Calculated properties

With r2SCAN, we obtain for interstitial O near the interface of SiO2 on the polar faces of 4H-SiC (0.6 Å into the amorphous SiO2 from interface 2, the C face, (000-1), of 4H-SiC against SiO2, bonded to 1 C + 2 Si at charge +2, bonded to 2 Si at charge -2) (remark: one site in one model; shallow levels aren't counted) a stable charge with the Fermi level at the VBM of 4H-SiC of 0.00 e and a stable charge with the Fermi level at the CBM of 4H-SiC of -2 e.